First-principles data

Calculations on a film of CuGaSe$_{2}$(110) on BeTe(110) with r2SCAN+rVV10 with HSE06 band edges yield a valence band offset ΔE$_{v}$ (positive if lower in BeTe) of -0.122 eV and a conduction band offset ΔE$_{c}$ (positive if lower in BeTe) of -1.14 eV.